Computed values

Zr diffusion along the (10-11)[1-210] symmetric tilt grain boundary in hcp Ru by DFT (PBEsol) (remark: the same calculation in r2SCAN missed its lab check) => migration barrier of the pair of substitutional Zr and a vacancy on Ru sites (along [1-210]) 2.19 eV, migration barrier of the pair of substitutional Zr and a vacancy on Ru sites (along [10-1-2]) 3.11 eV